ZnCdGeSiO6 in R3, +2% uniaxial strain along [0001] by r2SCAN → me* 0.28 m₀